amorphous HfO2 with 6.7 OH per nm², then modified (added HCl: 3.3 per nm²), recoil ejection of HfCl(OH2) from the surface, kick along the outward normal to the group fragment of 1 Hf, 1 Cl, 1 O and 2 H as a whole, which has 5 Hf-O bonds to the surface and whose Hf lies 2.37 Å below the highest atom, 1.19 nm² cell at 0 K | r2SCAN (remark: a learned potential made the glass) | mean Hf-O bond length between it and the substrate before the kick: 2.15 angstrom | Hf-O bond length within the group before the kick: 2.17 angstrom | Hf-Cl bond length within the group before the kick: 2.51 angstrom | mean internal O-H bond length of the group before the kick: 0.99 angstrom | net Bader (AIM) charge on the group in the pre-recoil state: 1.93 e | Bader effective charge of the struck hafnium atom before momentum transfer: 2.64 e